compound; symmetry; system; theory; remark; result
YPt6Ga intermetallic; P4/mmm, tetragonal; Pd_{Pt} center (next to 2 Ga, 8 Pt and 2 Y), 1-in-24 replacement; DFT (PBEsol); -; DOS near EF (about ±0.4 eV) 0.590 states/eV per atom
Pd3Ag2Sn intermetallic; Cmmm, orthorhombic; -; vdW-DF; doubtful: it includes the strain energy of another functional's geometry; heat of formation -0.2 eV/atom
CoCu2 intermetallic; I4/mmm, tetragonal; (001) slab, thickness t = 11.0 Å; r2SCAN meta-GGA; -; electron work function 4.5 eV
Zn4SSe3; P-43m, cubic; As_{S} center, 1-in-4 replacement; r2SCAN+rVV10; -; substitutional energy 2.6 eV
TaNiGe; Pnma; (001) surface, 10.7 Å film; HSEsol; -; DOS near EF (about ±0.2 eV) 0.480 states/eV per atom
H6InGaN2F6; Cm, monoclinic; -; r2SCAN+D3(BJ); -; electron effective mass 0.55 m0
BaSr intermetallic; P-3m1, trigonal; (10-10) slab, thickness t = 14.7 Å; DFT (PBEsol); -; surface formation energy 0.4 J m-2
TiMo3Al12 intermetallic; Cm, monoclinic; W_{Mo} center (site 1 of 3), 1-in-6 replacement; OFR2; doubtful: it includes the strain energy of another functional's geometry; substitutional energy 0.6 eV
Ni2PdSn4 intermetallic; P1, triclinic; -; r2SCAN meta-GGA; -; heat of formation -0.2 eV/atom
Hf2Ta2SSe7; P3m1, trigonal; Nb_{Ta} center (next to 3 S and 3 Se), 1-in-6 replacement; HSE06+D3(BJ); -; DOS near EF (about ±0.4 eV) 0.299 states/eV per atom
Ti3GaO6; R3; -; optB88-vdW; doubtful: it includes the strain energy of another functional's geometry; heat of formation -2.9 eV/atom
La3Cu2Zn7 intermetallic; C2/m, monoclinic; (100) slab, thickness t = 4.4 Å; HSE06 hybrid DFT; doubtful: it includes the strain energy of another functional's geometry; surface formation energy 1.0 J m-2
CaPdCuGa intermetallic; R3m, rhombohedral; (11-20) slab, thickness t = 8.6 Å; r2SCAN+SOC; doubtful: it includes the strain energy of another functional's geometry; surface formation energy 1.1 J m-2
Pt3S2Se2Te2; Cm, monoclinic; V_{Se}^0 center (site 2 of 2), 36 atoms per supercell; rVV10; doubtful: it relaxed to a cell whose proportions differ from the given one's by over 8%; DOS near EF (about ±0.4 eV) 0.354 states/eV per atom
Cd3Se2Te; P31m, trigonal; Sb_{Cd} center (next to 4 Se), 1-in-18 replacement; PBEsol+D3; doubtful: the moment doesn't fit the electron count, so bands are partly filled on this k-mesh; "M_tot per cell 0.754 μ_B; maximum local spin moment 0.212 μ_B"
La3N2S; P-3m1, trigonal; -; DFT (PBEsol); -; V/N 20 A^3/atom
Hf2TaSe3Te3; P1, triclinic; -; HISS; -; DOS near EF (about ±0.4 eV) 0.288 states/eV per atom
V3Ir; Fm-3m; (110) surface, 4.2 Å film; r2SCAN+rVV10; -; DOS near EF (about ±0.2 eV) 1.055 states/eV per atom
Ni5GeSi; P4/mmm; Bi substituting for Ge, 1 in 4; r2SCAN meta-GGA; -; substitutional energy 1.9 eV
SrScHfPt2 intermetallic; I-4m2, tetragonal; (100) slab, thickness t = 6.8 Å; HSE06 hybrid DFT; -; DOS near EF (about ±0.2 eV) 0.622 states/eV per atom
delta-Al3Ni2; -; Pb_{Ni} center, 1-in-12 replacement; v2-sregTM; -; DOS near EF (about ±0.4 eV) 0.230 states/eV per atom
AgBS2; -; (001) slab, about 9 Å thick, orientation given in the ordered crystal's axes, with oxygen in place of the outermost sulfur; DFT (PBEsol); -; "average nearest-neighbor distance ⟨dNN⟩ 1.830 angstrom; out-of-plane distance between the outermost atoms 7.664 angstrom; first-neighbor distance from a substitutional site to the film's host atoms 1.285 angstrom"
HfTi3Mo2C4N2; C2; -; HSE06 hybrid DFT; doubtful: the cell and its end members may not have kept one structure; alloy formation enthalpy from the Imm2 parent compounds Hf2MoC2N and Ti2MoC2N 8.957 meV/atom
A15 Nb3Au; -; -; SG4; -; DOS near EF (about ±0.4 eV) 1.158 states/eV per atom